## tetragonal Fe5CoRh2 (#139)
PBEsol+DMFT results
long-time d-shell moment in the paramagnet (maximum over sites): 2.491 Bohr magnetons
max. instantaneous d moment: 2.737 Bohr magnetons

## tetragonal Co2PtPd (#123)
PBEsol+DMFT results
long-time d-shell moment in the paramagnet (maximum over sites): 1.796 Bohr magnetons
max. instantaneous d moment: 1.942 Bohr magnetons

## CuNi2VS4 (P-42m)
PBEsol+DMFT results
long-time d-shell moment in the paramagnet (maximum over sites): 0.465 Bohr magnetons
max. instantaneous d moment: 1.770 Bohr magnetons
QP mass enhancement: 1.960

## trigonal Co2Cu3In5 (#156), at p = 12 GPa
PBEsol+DMFT results
long-time d-shell moment in the paramagnet (maximum over sites): 0.599 Bohr magnetons
max. instantaneous d moment: 1.517 Bohr magnetons
QP mass enhancement: 1.937

## monoclinic GeCu3O4 (#7)
PBEsol+DMFT results
long-time d-shell moment in the paramagnet (maximum over sites): 0.011 Bohr magnetons
max. instantaneous d moment: 0.269 Bohr magnetons
QP mass enhancement: 1.000

## tetragonal ZnRuPd6 (#123)
PBEsol+DMFT results
long-time d-shell moment in the paramagnet (maximum over sites): 1.188 Bohr magnetons
max. instantaneous d moment: 1.908 Bohr magnetons
QP mass enhancement: 1.716

## hexagonal WTi2S6 (#187), cell parameters taken from WMo2S6
PBEsol+DMFT results
long-time d-shell moment in the paramagnet (maximum over sites): 0.015 Bohr magnetons
max. instantaneous d moment: 1.483 Bohr magnetons
QP mass enhancement: 1.052

## orthorhombic TaRh2 (#71), cell parameters taken from TaPt2
PBEsol+DMFT results
long-time d-shell moment in the paramagnet (maximum over sites): 0.100 Bohr magnetons
max. instantaneous d moment: 1.264 Bohr magnetons
QP mass enhancement: 1.141

## hexagonal CaNi3CuB (#191)
PBEsol+DMFT results
long-time d-shell moment in the paramagnet (maximum over sites): 0.033 Bohr magnetons
max. instantaneous d moment: 0.984 Bohr magnetons
QP mass enhancement: 1.178

## tetragonal VMnFeMg (#129)
PBEsol+DMFT results
long-time d-shell moment in the paramagnet (maximum over sites): 2.673 Bohr magnetons
max. instantaneous d moment: 3.072 Bohr magnetons

## monoclinic Ca4Ir2Rh2AlGa (#5)
PBEsol+DMFT results
long-time d-shell moment in the paramagnet (maximum over sites): 0.000 Bohr magnetons
max. instantaneous d moment: 1.044 Bohr magnetons
QP mass enhancement: 1.030

## orthorhombic Ba2MnSe4 (#69)
PBEsol+DMFT results
remark: not the ground state
long-time d-shell moment in the paramagnet (maximum over sites): 3.497 Bohr magnetons
max. instantaneous d moment: 3.678 Bohr magnetons

## tetragonal Ba2CoAuN (#123)
PBEsol+DMFT results
long-time d-shell moment in the paramagnet (maximum over sites): 1.146 Bohr magnetons
max. instantaneous d moment: 1.825 Bohr magnetons
QP mass enhancement: 3.001

## MnIr2Al3 (P4/mmm), -2.4% biaxial strain in the (110) plane
PBEsol+DMFT results
long-time d-shell moment in the paramagnet (maximum over sites): 1.489 Bohr magnetons
max. instantaneous d moment: 2.281 Bohr magnetons
QP mass enhancement: 2.755

## monoclinic C4H16Cl4FeN2 (#14), at p = 0.5 GPa
PBEsol+DMFT results
long-time d-shell moment in the paramagnet (maximum over sites): 3.854 Bohr magnetons
max. instantaneous d moment: 3.874 Bohr magnetons

## tetragonal LaRu2In2B (#123)
PBEsol+DMFT results
long-time d-shell moment in the paramagnet (maximum over sites): 0.092 Bohr magnetons
max. instantaneous d moment: 1.485 Bohr magnetons
QP mass enhancement: 1.110

## triclinic Co2Cu2Ni (#2)
PBEsol+DMFT results
long-time d-shell moment in the paramagnet (maximum over sites): 1.129 Bohr magnetons
max. instantaneous d moment: 1.679 Bohr magnetons
QP mass enhancement: 3.035

## cubic FeNi3S4 (#215), (001) biaxial strain, ε∥ = +3%, ε⊥ = 0
PBEsol+DMFT results
long-time d-shell moment in the paramagnet (maximum over sites): 0.721 Bohr magnetons
max. instantaneous d moment: 1.924 Bohr magnetons
QP mass enhancement: 1.653

## orthorhombic BaFeNiP2 (#22)
PBEsol+DMFT results
long-time d-shell moment in the paramagnet (maximum over sites): 0.679 Bohr magnetons
max. instantaneous d moment: 1.832 Bohr magnetons
QP mass enhancement: 1.560

## cubic MnFe11Ir4 (#221), under biaxial strain of -1.6% in the (001) plane
PBEsol+DMFT results
long-time d-shell moment in the paramagnet (maximum over sites): 3.237 Bohr magnetons
max. instantaneous d moment: 3.497 Bohr magnetons

## NbCoPtAl (F-43m)
PBEsol+DMFT results
long-time d-shell moment in the paramagnet (maximum over sites): 1.104 Bohr magnetons
max. instantaneous d moment: 1.717 Bohr magnetons
QP mass enhancement: 2.576

## CoCu2Al3 (P-3m1), on the lattice of PtCu2Al3
PBEsol+DMFT results
long-time d-shell moment in the paramagnet (maximum over sites): 0.145 Bohr magnetons
max. instantaneous d moment: 1.323 Bohr magnetons
QP mass enhancement: 1.217

## tetragonal HfVSb (#139), under biaxial strain of +1% in the (110) plane
PBEsol+DMFT results
long-time d-shell moment in the paramagnet (maximum over sites): 0.249 Bohr magnetons
max. instantaneous d moment: 1.856 Bohr magnetons
QP mass enhancement: 1.232

## tetragonal WNi2 (#139), cell parameters taken from NbNi2
PBEsol+DMFT results
long-time d-shell moment in the paramagnet (maximum over sites): 0.070 Bohr magnetons
max. instantaneous d moment: 1.060 Bohr magnetons
QP mass enhancement: 1.224